DFT results

With HSE06, we obtain for Rb2Pb2Ti2O7 [P-3m1] a calculated least direct gap of 4.58 eV, a calculated band gap with spin-orbit coupling of 4.15 eV and a calculated least direct gap with spin-orbit coupling of 4.24 eV. With HSE06, we obtain for C13H12CuN2O8 [P-1] a calculated least direct gap of 3.86 eV. With HSE06, we obtain for NaAgMn2Br6 [R3] a calculated least direct gap of 4.08 eV. With HSE06, we obtain for PaOTe [P4/nmm] a calculated least direct gap of 0.44 eV. With HSE06, we obtain for KYTi2O6 [C2/c] a calculated least direct gap of 5.86 eV and a calculated band gap with spin-orbit coupling of 5.72 eV. With HSE06, we obtain for ErNiNpO6 [P-31c] (remark: 4f levels left out) a calculated least direct gap of 2.54 eV and a calculated band gap with spin-orbit coupling of 2.29 eV. Calculations on Sr4Ca4Mn7TiO24 [Cm] with HSE06 yield a calculated least direct gap of 2.07 eV. Calculations on Eu2BrClF2 [P4mm] with HSE06 yield a calculated least direct gap of 3.23 eV. With HSE06, we obtain for RbPaAs2 [R-3m] a calculated least direct gap of 1.99 eV, a calculated band gap with spin-orbit coupling of 1.86 eV and a calculated least direct gap with spin-orbit coupling of 1.95 eV. Calculations on C17H16BrNO3S [P-1] with r2SCAN+rVV10 yield a calculated least direct gap of 3.36 eV. With HSE06, we obtain for Cs3BaMn2F9 [P-3m1] a calculated least direct gap of 5.56 eV. With HSE06, we obtain for Ba2B2O5 (barium pyroborate) [P21/c] a calculated least direct gap of 5.78 eV and a calculated band gap with spin-orbit coupling of 5.74 eV. With HSE06, we obtain for BaPrNpO6 [P-31c] (remark: 4f levels left out) a calculated least direct gap of 3.20 eV, a calculated band gap with spin-orbit coupling of 2.83 eV and a calculated least direct gap with spin-orbit coupling of 2.84 eV. Calculations on C16H11N2OP [P-1] with HSE06 yield a calculated least direct gap of 3.94 eV and a calculated band gap with spin-orbit coupling of 3.94 eV. With HSE06, we obtain for RbPuO3(SeO3) [P1] a calculated least direct gap of 2.98 eV. With HSE06, we obtain for Sc2SeSBr2 [Pmm2] a calculated least direct gap of 2.68 eV and a calculated band gap with spin-orbit coupling of 2.48 eV. Calculations on FeSbO2Cl [P1] with HSE06 yield a calculated least direct gap of 3.25 eV and a calculated band gap with spin-orbit coupling of 3.21 eV. Calculations on Li4CdO3 [R-3m] with HSE06 yield a calculated least direct gap of 4.22 eV and a calculated band gap with spin-orbit coupling of 4.13 eV. With r2SCAN+rVV10, we obtain for K5LiO2S [P4/mmm] a calculated least direct gap of 1.52 eV. With HSE06, we obtain for CdNi2AsO6 [P1] a calculated least direct gap of 2.09 eV. Calculations on C10H14N2O6S2 [P21/c] with r2SCAN+rVV10 yield a calculated least direct gap of 3.07 eV. Calculations on Na2USe3 [C2/m] with HSE06 yield a calculated least direct gap of 2.20 eV. With HSE06, we obtain for Cs2PuO2Br4 [P21/c] a calculated least direct gap of 2.17 eV. Calculations on NaNi2RuO6 [R3] with HSE06 yield a calculated least direct gap of 2.15 eV.